PBEsol predicts that PuFe3B2 (P6/mmm) (remark: doubtful) has a lowest optical phonon at the zone centre (negative if imaginary) of 110.3 cm⁻¹.
HSE06 gives YInPb2O7 (Imma) a lowest optical phonon at the zone centre (negative if imaginary) of -41.95 cm⁻¹.
MACE-MPA-0 (machine-learned potential) predicts that Rh₃Ga (Fm3̄m, #225) has a lowest optical phonon at the zone centre (negative if imaginary) of 110.7 cm⁻¹.
BEEF-vdW gives Cu₂ZnTiS₂Se₂ (Fmm2, #42) a lowest optical phonon at the zone centre (negative if imaginary) of 61.12 cm⁻¹.
PET-OMat-S (machine-learned potential) gives SrCo₄P₃ (P4/mmm, #123) a lowest optical phonon at the zone centre (negative if imaginary) of 108.5 cm⁻¹.
HSE06 gives MgZnLa₂Sn₂ (Immm, #71) a lowest optical phonon at the zone centre (negative if imaginary) of 37.37 cm⁻¹.
PBEsol gives B2 HfRu (+1.5% uniaxial strain along [111]) a lowest optical phonon at the zone centre (negative if imaginary) of 163.8 cm⁻¹.
PBEsol gives Ti₂NbGa₂ (P4/mbm, #127) a lowest optical phonon at the zone centre (negative if imaginary) of 107.7 cm⁻¹.